First-principles data

r²SCAN+rVV10 predicts that VN (100) on ZrCoBi (100) has a shortest interatomic distance across the interface of 1.77 Å and a dipole potential step across the interface of 0.0639 eV. r²SCAN+rVV10 gives Pm-3m Ti3InN(110) on P63/mmc WS2(0001) a shortest interatomic distance across the interface of 2.32 Å and a dipole potential step across the interface of -1.04 eV. r²SCAN+rVV10 predicts that hexagonal C (0001) on CsGeI₃ (112̄0) has a shortest interatomic distance across the interface of 3.67 Å and a dipole potential step across the interface of -0.0711 eV. r²SCAN+rVV10 gives PtGe₂ (010) on LaCuO₂ (011̄2) a shortest interatomic distance across the interface of 1.94 Å and a dipole potential step across the interface of 1.84 eV. r²SCAN+rVV10 predicts that Mg (0001) on BP (110) has a shortest interatomic distance across the interface of 2.34 Å and a dipole potential step across the interface of -1.55 eV. r²SCAN+rVV10 gives Ta₂Si (101) on BiOI (001) a shortest interatomic distance across the interface of 2.84 Å and a dipole potential step across the interface of -0.167 eV. r²SCAN+rVV10 predicts that Al (110) on RuSb₂ (110) has a shortest interatomic distance across the interface of 2.45 Å and a dipole potential step across the interface of -0.469 eV. r²SCAN+rVV10 predicts that InBi (001) on Si₃Ge (110) [diamond structure (100)] has a shortest interatomic distance across the interface of 2.61 Å. r²SCAN+rVV10 gives RbAu (100) on GaAs (100), lattice match 2 a shortest interatomic distance across the interface of 2.56 Å and a dipole potential step across the interface of -1.11 eV. r²SCAN+rVV10 gives Al (111) on SrZnO₂ (001) a shortest interatomic distance across the interface of 1.82 Å and a dipole potential step across the interface of 1.31 eV. r²SCAN+rVV10 gives Ta (110) on BaAgP (112̄0), lattice match 2 a shortest interatomic distance across the interface of 2.52 Å and a dipole potential step across the interface of 2.17 eV. r²SCAN+rVV10 gives P63/m PrBr3(10-10) on F-43m GaAs(111)A, fit 2 a shortest interatomic distance across the interface of 2.37 Å and a dipole potential step across the interface of -0.252 eV. r²SCAN+rVV10 gives Ag (110) on BaTe₂ (112) a shortest interatomic distance across the interface of 2.77 Å and a dipole potential step across the interface of 0.489 eV. r²SCAN+rVV10 predicts that TaAs₂ (100) on GeSe (100) has a shortest interatomic distance across the interface of 2.55 Å and a dipole potential step across the interface of 0.931 eV. r²SCAN+rVV10 gives NiAl (110) on Ba₂ZnN₂ (001) a shortest interatomic distance across the interface of 3.35 Å and a dipole potential step across the interface of 2.80 eV. r²SCAN+rVV10 predicts that Co₂FeGa (100) on PtP₂ (100) has a shortest interatomic distance across the interface of 2.12 Å and a dipole potential step across the interface of -0.990 eV. r²SCAN+rVV10 predicts that Nb₂Se₃ (101̄) on NaF (100) has a shortest interatomic distance across the interface of 2.23 Å and a dipole potential step across the interface of 1.11 eV. r²SCAN+rVV10 gives Be (0001) on BaZrO₃ (100), lattice match 4 a shortest interatomic distance across the interface of 1.54 Å and a dipole potential step across the interface of 1.27 eV. r²SCAN+rVV10 predicts that YH₂ (110) on cubic ZnS (110) has a shortest interatomic distance across the interface of 2.71 Å and a dipole potential step across the interface of -2.55 eV. r²SCAN+rVV10 predicts that MoN (101̄0) on NaErS₂ (101̄4) has a shortest interatomic distance across the interface of 2.38 Å and a dipole potential step across the interface of 1.05 eV. r²SCAN+rVV10 predicts that TaAs₂ (101̄) on Ba₃P₂O₈ (011̄5) has a shortest interatomic distance across the interface of 2.13 Å and a dipole potential step across the interface of 0.706 eV. r²SCAN+rVV10 gives Fm-3m La(111) on R-3m Bi2Te2S(0001) a shortest interatomic distance across the interface of 3.00 Å and a dipole potential step across the interface of -1.24 eV. r²SCAN+rVV10 predicts that Pm-3m PdCu3(100) on R-3m NaYS2(10-14) has a shortest interatomic distance across the interface of 2.45 Å and a dipole potential step across the interface of 1.56 eV. r²SCAN+rVV10 predicts that Zr₂InN (0001) on InP (110) has a shortest interatomic distance across the interface of 2.58 Å and a dipole potential step across the interface of 0.297 eV. r²SCAN+rVV10 gives Fm-3m ZrC(100) on P212121 Ag2GeO3(001) a shortest interatomic distance across the interface of 2.12 Å and a dipole potential step across the interface of -1.67 eV. r²SCAN+rVV10 predicts that HoMg (110) on IrF₃ (011̄2) has a shortest interatomic distance across the interface of 1.95 Å and a dipole potential step across the interface of -3.52 eV. r²SCAN+rVV10 gives Pm-3m ZrRh3(100) on P63/mmc MoS2(0001), fit 2 a shortest interatomic distance across the interface of 2.22 Å and a dipole potential step across the interface of -0.248 eV. r²SCAN+rVV10 gives TbMg (110) on GeSe (001) a shortest interatomic distance across the interface of 2.62 Å and a dipole potential step across the interface of -1.17 eV. r²SCAN+rVV10 predicts that Cccm SrGa2Te4(110) on Fd-3m Si(111), fit 2 has a shortest interatomic distance across the interface of 2.44 Å. r²SCAN+rVV10 predicts that MoN (112̄0) on LiNbO₂ (0001) has a shortest interatomic distance across the interface of 2.14 Å and a dipole potential step across the interface of 2.72 eV. r²SCAN+rVV10 gives Pr (0001) on MgAl₂O₄ (111) a shortest interatomic distance across the interface of 2.38 Å. r²SCAN+rVV10 gives C2/m NbAs2(001) on F-43m CdS(110) a shortest interatomic distance across the interface of 2.42 Å and a dipole potential step across the interface of -0.561 eV.